DFT results

When AuSe4Y5 in I4/m is calculated with r2SCAN, the yttrium 4d occupation number per atom is 2.2, the gold 5d occupation number per atom is 9.5, the DOS-weighted average of E − E_F over occupied Au 5d states is -5.25 eV, the selenium 4p occupation number per atom is 4.6 and the DOS-weighted average of E − E_F over occupied Se 4p states is -4.80 eV.

When GaPd4Pt4 in I4/mmm is calculated with r2SCAN, the heat of formation is -0.24 eV atom⁻¹.

We ran r2SCAN on GaIn2Sn3 in Cmmm and found that its spectral width of the hyperbolic regime is 0.00 eV and its average interband ε₂ between 800 and 2500 nm is 84.

We ran r2SCAN on Mn4Co8Ga3Si in R-3m and found that its mean Mn Bader volume is 10.0 Å^3, its mean Co Bader volume is 11.8 Å^3, its mean Ga Bader volume is 11.5 Å^3 and its mean Si Bader volume is 11.7 Å^3.

We ran r2SCAN on Ta4FeRh in P4/mcc and found that its intraband plasma frequency is 2.82 eV, its v_F,rms is 2.74 ×10⁵ m/s, its ρλ is 18.4 ×10⁻¹⁶ Ω m², its lowest Drude plasma frequency is 2.58 eV, its ω_p,max is 3.25 eV and its product of bulk resistivity and mean free path (ρ_0λ) along the optimal axis is 15.2 ×10⁻¹⁶ Ω m².

When Br4Cl2In2Zr in C2/m is calculated with r2SCAN+rVV10, the heat of formation is -1.39 eV atom⁻¹.

We ran r2SCAN on CaNi2P2Sr in P-3m1 (remark: metallic, and in good metals electrons carry most of the heat) and found that its B/G is 1.87, its P-wave velocity V_P is 5.82 km s⁻¹, its transverse elastic wave velocity v_t is 3.26 km s⁻¹, its average sound velocity is 3.63 km s⁻¹, its T_Debye is 406 K and its theoretical minimum κ_L is 0.97 W/(m·K).

When Al4GaZn2 in R-3m is calculated with r2SCAN, the mean Zn Bader volume is 16.4 Å^3, the mean Ga Bader volume is 18.0 Å^3 and the mean Al Bader volume is 14.8 Å^3.